Calculated properties

Crystal & Symmetry & System & Theory & B off-site displacement, q = +1 [Å] \\
\hline
InAl7N8 & Cm & B on In's site, an ordered alloy & r2SCAN meta-GGA & 0.52 \\